DFT results

Within PBEsol+SOC, trigonal Sc3UCo6Ge2 (space group P3m1, no. 156) (+3% biaxial strain parallel to (0001)) is found to have a N(E) within ~0.4 eV of E_F of 1.042 states/eV per atom, a strain energy per atom of 20.76 meV atom⁻¹ and an average in-plane stress (tensile positive) of 7.664 GPa.